Simulation summary

compound & symmetry & system & method & remark & result \\
\hline
RaB2PbO6 & R-3 & Zn substituting for B, 1 in 8 & DFT (PBEsol) & - & net μ$_{spin}$ per cell 1 μB; max. atomic spin moment m$_{s}$ 0.184 μB \\
hexagonal HgRb$_{6}$S$_{4}$ & P6$_{3}$mc & Br dopant on a S site (8-fold site), sublattice concentration 1/16 & r2SCAN meta-GGA & doubtful: the moment doesn't fit the electron count, so bands are partly filled on this k-mesh & net μ$_{spin}$ per cell 0.551 μB; max. atomic spin moment m$_{s}$ 0.018 μB \\
tetragonal CuNiRu$_{2}$ & P4/mmm & Fe dopant on a Cu site, sublattice concentration 1/9 & r2SCAN meta-GGA & doubtful: the cells may be in different spin or electronic states, so their differences needn't come from the stated change & net μ$_{spin}$ per cell 9.056 μB \\
CdSe & Fm-3m & Er substituting for Cd, 1 in 16 & DFT (PBEsol) & - & net μ$_{spin}$ per cell 2.698 μB; max. atomic spin moment m$_{s}$ 2.550 μB \\